Simulation summary

We ran DFT-r2SCAN on Li3InU3Se8 (lithium indium uranium selenide) (R-3m) and found that its calculated bandgap is 0.00 eV.